Computed values

Calculations on O-doped 4H-SiC (P6₃mc, 1.3×10²¹ cm⁻³, 2.78% of Si sites substituted) (periodic array of neutral dopants, hexagonal site beside 4 C, at the undoped r2SCAN lattice, site symmetry m, no SOC) with TASK on r²SCAN geometries (remark: not checked against measurements; another form is close in energy, and other methods may prefer it) yield a calculated mean energy of the lowest minority-spin impurity band in the gap (above the valence band edge) of 1.68 eV, a calculated bottom of the lowest minority-spin impurity band in the gap (above the valence band edge) of 1.20 eV, a calculated top of the lowest minority-spin impurity band in the gap (above the valence band edge) of 2.01 eV, a filling of the lowest minority-spin impurity band in the gap of 0.0 %, a share on O of the lowest minority-spin impurity band in the gap of 11 % and a share on O's neighbors of the lowest minority-spin impurity band in the gap of 46 %.